Simulation summary

## Ag2ScPd2 in No. 12
HSE03 results
mean density of states in a window of roughly ±0.2 eV centred on EF: 0.370 states/eV per atom

## In2Ga3As4Sb in No. 160
DFT (PBEsol) results
frequency of the lowest Γ-point optical mode (negative values denote imaginary frequencies): 27.60 cm⁻¹

## MgAu3 in I4/mmm
HISS results
mean density of states in a window of roughly ±0.2 eV centred on EF: 0.235 states/eV per atom
mean Fermi velocity ⟨vF⟩: 14.65 10⁵ m/s

## Zr2TaNbO8F2 in No. 3, (001) in-plane biaxial strain of +2.25%
DFT (r2SCAN) results
average volume per atom: 13.7 A^3/atom